{"compound": "NaLaVO4", "space_group": "#107", "system": "spins ferromagnetic", "method": "PBE", "remark": "doubtful", "density of states within about 0.4 eV of the Fermi level [states/eV per atom]": 0.372, "spin polarisation near the Fermi level [%]": 77.61}
{"compound": "Ti5Cr2N7", "space_group": "#12", "system": "C2/m order with 38% unlike pairs", "method": "revPBE", "density of states within about 0.4 eV of the Fermi level [states/eV per atom]": 0.424, "spin polarisation near the Fermi level [%]": -10.84, "largest spin moment on one atom [μB]": 1.640}
{"compound": "MnCoPtPd", "space_group": "Pmm2", "method": "PBEsol", "density of states within about 0.4 eV of the Fermi level [states/eV per atom]": 1.039, "largest spin moment on one atom [μB]": 3.568}
{"compound": "Lu2CuGa8", "space_group": "#123", "method": "PBE", "density of states within about 0.4 eV of the Fermi level [states/eV per atom]": 0.373}